Computed values

near-interface Ge vacancy in SiO<sub>2</sub>/Si<sub>0.75</sub>Ge<sub>0.25</sub>(110) (Si<sub>0.75</sub>Ge<sub>0.25</sub> pseudomorphic to Si), 4.8 Å into Si<sub>0.75</sub>Ge<sub>0.25</sub> from interface 1, local environment 1 Ge + 3 Si by hybrid DFT (HSE06) (remark: one site in one model; a nearby site is lower; a lower state of another sort isn't counted; the carrier is trapped on other atoms nearby; this method missed its lab check) => transition level above valence band of Si0.75Ge0.25 (0/-1) 0.50 eV, transition level below conduction band of Si0.75Ge0.25 (0/-1) 0.39 eV, transition level above valence band of amorphous SiO2 (0/-1) 4.32 eV, transition level below conduction band of amorphous SiO2 (0/-1) 3.15 eV
Cu on Si's site near the interface of pseudomorphic Si0.75Ge0.25 on Si(001), 2.0 Å into the Si from interface 1, at a site bonded to 4 Si by TASK (remark: one site in one model; one charge is only metastable) => transition level above valence band of Si0.75Ge0.25 (+1/0) -0.17 eV, transition level above valence band of Si0.75Ge0.25 (-2/-3) 0.97 eV